DFT results

When yttrium on the lanthanum site (8-fold site) in La2SiO5 in P2_1/c (site fraction 1/8) is calculated with r2SCAN, the substitution energy is 0.18 eV.